Simulation summary

r²SCAN predicts that BrNb24Te7 [R3] (two solute atoms near each other) has a shortest distance between the two Br atoms of 4.733 Å.
r2SCAN+rVV10 gives O-site Ge (1-fold site) in tetragonal lead titanate [P4mm] (1 out of 18) a net spin moment of the cell of 2 μB and a largest spin moment on one atom of 0.484 μB.